Within dielectric-dependent r²SCAN hybrid on r²SCAN geometries, the Frank partial of vacancy type in cubic CdTe (F4̄3m, No. 216) (Burgers vector b = 1/3⟨111⟩, dislocation line ∥ ⟨110⟩, stacking fault plane (111), most stable core found, periodic dipole array, core–core distance 22 Å) (remark: not checked against measurements; a split core, whose energy depends on the cell) is found to have a line energy (core, elastic and stacking fault parts, mean of the Cd and Te cores) of 0.580 eV/Å.
The reaction GeH4(g) → GeH3* + H* (dissociative adsorption) at the two atoms of one dimer (bare Ge and bare Ge) on 2×1-reconstructed clean Ge(001) (surface cell area 2.56 nm²) was studied in r²SCAN+rVV10 (remark: not checked against measurements), where its adsorption energy before reaction (negative if bound) equals -0.40 eV and its reaction energy (from the separated reactants to the product) equals -1.64 eV.
a vacuum-separated HfO₂ (110) slab containing 4 cation layers and constructed from the monoclinic structure (space group P21/c) (no adsorbates) was studied in PBEsol on r²SCAN+rVV10 geometries (remark: not checked against measurements), where its surface energy (mean of both faces) equals 1.5 J/m2, its energy relative to the bulk monoclinic (P21/c) phase equals 864.0 meV per cation and its magnitude of the difference between its faces' vacuum levels equals 0.00 eV.
Pt on Si's site in GeSi3 (P-4m2) (an ordered alloy, on the 1c site with 4 Si neighbours at a mean 2.36 Å) was studied in DD-RSH-CAM (remark: this method missed its lab check), where its highest stable charge equals 1 e and its lowest stable charge equals -1 e.
the aqueous cleavage of the Nb-O bond of NbO(OH)2-ONbO(OH)2 (a cluster model of Nb2O5) by H2O2 (keeping its O-O bond) (3 further explicit waters, etchant at 1 mol/L, a path on which the metal first binds the new group) was studied in PBE0-D3(BJ)/SMD//B3LYP-D4 (remark: this method missed its lab check; in ωB97M-V/SMD it lies below a neighboring minimum, so is no barrier from that side; includes the metal's uptake of water; the metal may hold too few waters; forms with a further bridge, which can be much lower, were left out), where its Gibbs energy of the first transition state relative to the separated reactants (Nb-O forms, 25 °C) equals 14.7 kJ/mol and its Gibbs energy of the third transition state relative to the separated reactants (Nb-O forms and H transfer, 25 °C) equals -5.0 kJ/mol.
Within PBEsol, wurtzite AlN with Be on 12.5% of the cation sites and Ge on 12.5% of the cation sites (stress-free, one quasi-random Al36Be6Ge6N48 cell, single domain) (remark: the same calculation in r2SCAN+rVV10 missed its lab check) is found to have a piezoelectric constant d33 of 5.1 pm/V, a piezoelectric constant d31 of -2.1 pm/V, a piezoelectric constant d15 of -2.8 pm/V and a piezoelectric constant d33,f of a clamped film (along c) of 3.90 pm/V.
Within r²SCAN+rVV10, polar orthorhombic (Pca21) HfO2 with In on 6.25% of the cation sites and compensating vacancies on 1.56% of the O sites (stress-free, one quasi-random Hf30In2O63 cell, uniform polarization reversal through the tetragonal structure) is found to have a mean travel of the anions relative to the cations of 0.542 Å and an effective charge of an anion over its travel of -1.95 e.
Within RPBE, a B interstitial in cubic Mo₃Si (Pm3̄n, No. 223) (remark: not checked against measurements) is found to have a formation energy relative to that of B's most stable site (extreme Mo-rich limit, where a native defect costs no energy) of 3.24 eV, a formation energy relative to that of B's most stable site (extreme Si-rich limit, where a native defect costs no energy) of 1.55 eV and a formation energy relative to that of B's most stable site (chemical potentials midway between their two extremes) of 1.94 eV.
Within transition-state theory on ωB97M-V//r²SCAN+rVV10, the reaction O-H* + SiMe(NMe2)3 → O-SiMe(NMe2)2* + HNMe2 (SiMe(NMe2)3 = tris(dimethylamino)(methyl)silane) on amorphous SiO₂ film surface with an areal OH density of 4.1/nm² (at a gas pressure of 10 Pa, in a 1.45 nm² simulation cell) (remark: r2SCAN+rVV10 missed its lab check on sticking probabilities; one patch of a glass that a learned potential made; the slab has a lower form) is found to have a log10 of the net rate per site in s⁻¹, ignoring competing reactions (150 °C) of 0.2, a log10 of the net rate per site in s⁻¹, ignoring competing reactions (250 °C) of -0.7, a log10 of the net rate per site in s⁻¹, ignoring competing reactions (350 °C) of -1.2 and a log10 of the net rate per site in s⁻¹, ignoring competing reactions (450 °C) of -1.6.
A Zn atom (bonded to 4 O; 3.42 Å from the defect) at an O vacancy holding one H (charge -1; as H on metal; the missing O was bonded to 1 In, 1 Ga and 2 Zn; nearest metals Ga at 1.9 Å, Zn at 2.1 Å, In at 2.3 Å, Ga at 2.4 Å and Zn at 2.5 Å) in a-InGaZnO₄ (cooling rate 270 K/ps) was studied in r2SCAN (remark: such values missed their lab check; a learned potential made the glass; metals trap two of the electrons, and in HSE06 such forms are almost never as stable as charge +1), where its quadrupole coupling C_Q of ⁶⁷Zn equals 38.8 MHz and its field-gradient asymmetry η equals 0.56.
Within scalar-relativistic PBE0, the V + Br system (two neutral atoms in free space) (head-on impact, CM-frame energies, lowest electronic state obtained) (remark: not checked against measurements) is found to have a distance of closest approach (at 1 eV) of 1.756 Å, a distance of closest approach (at 3 eV) of 1.686 Å, a distance of closest approach (at 10 eV) of 1.527 Å, a distance of closest approach (at 30 eV) of 1.308 Å, a distance of closest approach (at 100 eV) of 1.036 Å and a distance of closest approach (at 300 eV) of 0.795 Å.
Within r2SCAN, vacancy-compensated Ba-doped Pca2₁ ZrO₂, Ba on 3.12% of cation sites and vacancies on 1.56% of O sites (single-domain (111) epitaxial film at +1% in-plane biaxial strain, single Zr₃₁BaO₆₃ SQS, 1 ∥ long axis, 3 ∥ polarization defined relative to the fluorite phase) (remark: not checked against measurements) is found to have a piezoelectric constant d33,f of a clamped film (along its normal) of -2.61 pm/V.
AlF adsorbed on the (110) facet of Al₃Ta with Al as the terminating layer was studied in detailed balance with unit sticking on RPBE//rev-vdW-DF2 (remark: the same calculation in rev-vdW-DF2 missed its lab check on binding energies), where its log10 of the desorption rate constant in s⁻¹ (200 °C) equals 3.4, its log10 of the desorption rate constant in s⁻¹ (300 °C) equals 5.4 and its log10 of the desorption rate constant in s⁻¹ (400 °C) equals 6.8.
Within r²SCAN+rVV10, polar orthorhombic (Pca21) HfO2 with La on 12.5% of the cation sites, Ce on 6.25% of the cation sites and compensating vacancies on 3.12% of the O sites (stress-free, one quasi-random Hf26La4Ce2O62 cell, single domain, axis 1 the long one and 3 along the polarization as counted from fluorite) (remark: not checked against measurements; the polar phase is strongly distorted) is found to have a piezoelectric constant d33 of -1.0 pm/V, a piezoelectric constant d31 of -1.4 pm/V, a piezoelectric constant d32 of -1.1 pm/V, a piezoelectric constant d15 of 1.7 pm/V, a piezoelectric constant d24 of 6.5 pm/V and a piezoelectric constant d33,f of a clamped film (along c) of -1.88 pm/V.
Within r²SCAN + Boltzmann transport with a constant mean free path, tetragonal RbCu₄Se₃ (P4/mmm, No. 123) (crystal structure from r2SCAN) (remark: this method missed its lab check; so anisotropic that a polycrystal's value can lie far from the mean) is found to have an apparent carrier density from the size of the mean Hall coefficient at 295 K of 0.534 ×10²² cm⁻³ and a Hall mobility at 295 K per nm of mean free path of 3.51 cm²/(V s).
An O atom (bonded to 2 In and 2 Ga at 1.94 to 2.42 Å) in amorphous In-Ga oxide (In:Ga = 1:1) (defect-free, quenched sample 1) was studied in LAK on r²SCAN geometries (remark: such values missed their lab check; a learned potential made the glass), where its quadrupole coupling C_Q of ¹⁷O equals 2.90 MHz.